HSE12s+SOC run on InCu2LaO4 [P-3m1], (11-20) surface, 3.6 Å film finished: calculated band gap = 2.59 eV
HSE06 run on Sc4Pt2AgZn [R-3m], (11-20) surface, 11.6 Å film finished: calculated band gap = 0.00 eV